Computed values

At the r2SCAN+U (on a learned potential's structures, which DFT didn't relax again where its forces were small, with any size correction from that potential's own relaxations) level, CrF₃ (#167) (ion: F, by: vacancy, directions: 1) (remark: here with no correction for the supercell's size) shows a migration energy for vacancy-mediated F diffusion along the most favorable pathway of 0.909 eV.

According to DFT-r2SCAN, Zn₂Pd₃₀Th₈N (#123) (no spin) has a cell volume per atom of 17.5 A^3/atom.

At the r2SCAN+U level, VY₃O₆ (#36) shows a η_OER of 2.71 V, a free energy change from *OH to *O of -0.37 eV, an OH adsorption free energy of -2.03 eV and an absolute deviation of ΔG_O − ΔG_OH from 1.6 eV of 1.97 eV.

According to r2SCAN+rVV10, AuTaO3 (C2/m) has a theoretical bandgap energy of 1.72 eV.

At the DFT-HSE06 level, PbLi₂I₄ (#65) shows a theoretical Eg^dir of 3.63 eV.

According to DFT-r2SCAN, InCoHf (#63) has a magnetic moment of 0.00 μB per atom.

At the r2SCAN+rVV10 level, CO₂ (#136) shows a shear modulus of 6 GPa and an E of 14 GPa. Measurements on CO2 (solid, Pa-3) find a Young's modulus of 13.12 GPa (80 K).

According to the study of doping limits (r2SCAN+rVV10, against HSE06's band edges), ScInS3 (Cmc21) has an E_CBM − E_pin for n-type doping of 0.19 eV and a p-type pinning energy relative to the VBM of 0.47 eV.

According to DD-RSH-CAM, Ca₂K₂Si₂O₇ (#162) has a theoretical bandgap energy of 8.86 eV.

At the DFT-r2SCAN level, a C interstitial in cubic Ti₂C shows a binding energy of a single interstitial C atom of 2.07 eV, a change in cell volume induced by one extra carbon atom of 1.2 Å^3 and a difference in total cell magnetic moment (with minus without one interstitial C atom) of 0.00 μB.

At the HSE06+D3 level, InCuGeS₄ (#82) shows a magnetic moment of 0.00 μB per atom.

According to DFT-r2SCAN, VRu₃Ba₁₂O₂₈ (#1) has a compression modulus of 71 GPa.